crystal  space group  case  functional  remark  result
Ni-Ru-Al compound NiRuAl₅  R3m  -  PET-OMat-S (machine-learned potential)  -  shear modulus (Hill average) 38.11 GPa; Young's modulus (Hill average) 102.7 GPa; elastic constant C11 162.3 GPa; elastic constant C12 72.93 GPa; elastic constant C13 87.13 GPa; elastic constant C33 194.5 GPa
γ-InSe  R3m  -  optB86b-vdW  -  volume 30 Å³/atom
ordered WZr₀.₅Ti₀.₅N₂  Pmm2  -  PET-OMat-S (machine-learned potential)  without LO-TO splitting  highest zone-center phonon frequency 620 cm-1
Ni-Pt-Ag-Cu compound NiPtAg₂Cu₄  P4/mmm  +1.2% (001) biaxial strain  GGA-PBEsol  -  strain normal to the (001) plane -1.735 %